Calculated properties

With harmonic transition-state theory on r2SCAN+rVV10//rev-vdW-DF2, we obtain for the reaction Ru(EtCp)(dmpd)* → Ru(dmpd)* + (EtCp)* on Ru(10-15) (dmpd: 2,4-dimethylpentadienyl) (remark: the same calculation in rev-vdW-DF2 missed its lab check on barriers; DFT didn't follow the whole path; an earlier saddle may be higher) a log10 of the forward rate constant in s⁻¹ at 200 °C of 12.9, a log10 of the forward rate constant in s⁻¹ at 300 °C of 12.9, a log10 of the forward rate constant in s⁻¹ at 400 °C of 12.9, a lg(k_rev/s⁻¹) at 300 °C, site-normalised, unit coverages of -4.0 and a log10 of the probability of reaction per surface impingement from the gas at 300 °C of 0.0.
With scalar-relativistic r2SCAN, we obtain for an isolated neutral Se–Pd atom pair (lowest electronic state found, spin-unrestricted) a spin-squared expectation value ⟨S²⟩ at 1.4 Å of 2.01, a spin-squared expectation value ⟨S²⟩ at 1.5 Å of 2.01, a spin-squared expectation value ⟨S²⟩ at 1.6 Å of 2.01, a spin-squared expectation value ⟨S²⟩ at 1.8 Å of 2.01 and a spin-squared expectation value ⟨S²⟩ at 2 Å of 2.01.
With PBE0-D3(BJ)//ωB97X-D3(BJ), we obtain for the gas-phase DI channel e⁻ + FeH2(CO)2 → 2e⁻ + FeH(CO)2⁺ + H (remark: not checked against measurements; a ground state's spin is unsure; a structure keeps a stray imaginary mode) a thermochemical threshold at 0 K of 9.91 eV.
With r2SCAN on r2SCAN+rVV10 geometries, we obtain for a surface Rh atom (bonded to 9 Rh, and to Cl and Nb of the adsorbate; 0.1 Å above the adsorbate-free surface's top heavy atom; one of 2 alike) beside reacted NbCl5 (split into Cl4Nb (on Rh) and Cl (on Rh)) on clean Rh(111) (coverage 1.01 per nm²) (remark: other products may be lower) a ground-state partial charge on Rh from Bader analysis of -0.03 e, a Bader charge of Rh with the core hole (hole charge included) of -0.13 e and a range (max − min) of Rh 3d5/2 shifts over like atoms in the initial-state approximation of 0.06 eV.